First-principles data

Formula, System, Functional, Remark, Thermodynamically stable charge state for EF at the Si₀.₅Ge₀.₅ valence band maximum [e], Thermodynamically stable charge state at EF = E_CBM in Si₀.₅Ge₀.₅ [e]
interstitial H near the interface of SiO2 on Si0.5Ge0.5(001) strained to Si, "1.1 Å into the amorphous SiO2 from interface 2, bonded to 2 Si at charge +1, bonded to 1 Si at charge -1", HISS, one site in one model; shallow levels aren't counted; its rebonding leaves an atom further out short of a bond; its depth differs with its charge, 1, -1